Simulation summary

Q: What does r2SCAN+D3(BJ) give for Sb4SSeTe4 in Cm?
A: The mean electron effective mass is 0.14 m_e.